- SiO2 on GaN(1-100), Ga atom (bonded to 3 N at 1.91 to 1.95 Å; 1.9 Å from the defect's centre; 3.5 Å into the GaN from the interface) at an N vacancy (charge +1; 4.4 Å into the GaN from the interface) in a stack: HSE06 ΔSCF (remark: atoms' shifts narrowly missed their lab check; one small model of the interface) Ga 2p core-level shift (CLS) from the mean binding energy inside the GaN in the absence of the defect 0.65 eV
- amorphous In-Ga-Zn oxide (In:Ga:Zn = 2:1:1), Ga atom (with a share of the trapped electrons; neighbours O at 1.88, 1.92 and 1.99 Å; nearest metal Zn at 2.55 Å; 1.58 Å from the defect) at an O vacancy with one H 3.1 Å away (charge -1; as H on metal; the missing O was bonded to 1 Ga and 2 Zn; the metals nearest to the vacant site are Zn at 1.6 Å, Ga at 1.6 Å, Zn at 2.2 Å, Zn at 2.6 Å and In at 3.3 Å): HSE06 ΔSCF on r2SCAN geometries (remark: not checked against measurements; a learned potential made the glass; the structure isn't a minimum in HSE06; it may ionize in a larger cell; metals trap two of the electrons, and in HSE06 such forms are almost never as stable as charge +1; without the cell's charged background, about 0.2 eV higher per unit of positive charge) Ga 2p chemical shift in binding energy, referenced to the average of all Ga sites in the defect-free film -0.79 eV
- amorphous gallium zinc oxide with an atomic Ga:Zn ratio of 1:1, Ga atom (neighbours O at 1.80, 1.88, 1.88 and 1.88 Å; nearest metal Zn at 2.96 Å), sample 7, generated by quenching, no defect introduced: HSE06 ΔSCF on r2SCAN geometries (remark: not checked against measurements; a learned potential made the glass) Ga 2p chemical shift in binding energy, referenced to the average of all Ga sites in the defect-free film -0.14 eV
- amorphous gallium zinc oxide with an atomic Ga:Zn ratio of 5:1, Ga atom (with a share of the trapped electrons; neighbours O at 1.86, 1.93 and 1.94 Å; nearest metal Ga at 2.51 Å; 2.6 Å from the defect) at interstitial H (charge -1; as a hydroxyl; nearest metals Zn at 2.5 Å, Ga at 2.5 Å, Ga at 2.5 Å, Ga at 2.6 Å and Ga at 2.8 Å): HSE06 ΔSCF on r2SCAN geometries (remark: not checked against measurements; a learned potential made the glass; metals trap two of the electrons; includes a lasting rearrangement of the glass; without the cell's charged background, about 0.2 eV higher per unit of positive charge) Ga 2p chemical shift in binding energy, referenced to the average of all Ga sites in the defect-free film -0.21 eV